When the In$_\text{Hf}$–Lu$_\text{Hf}$ pair in baddeleyite-type hafnium oxide (charge -1, spin 1/2, about C1 symmetry, nucleus: Lu with 7 O at 2.15 to 2.30 Å, part of the defect, 2.23 Å from the atom with the most spin) is calculated with PBEsol on HSE06 geometries (remark: this charge is never the stable one; the isotropic part lacks core polarization), the isotropic ¹⁷⁵Lu hyperfine coupling a is -21.8 MHz and the axial ¹⁷⁵Lu hyperfine coupling b (A∥ = a + 2b) is 0.85 MHz.